At the hybrid DFT (HSE06) level, F6 Ga1 Tl1 (R-3) (biaxially strained by +3% in the (0001) plane, cell otherwise fixed) (remark: doubtful) shows a hole mass (harmonic mean over directions) of 1.769 m_e.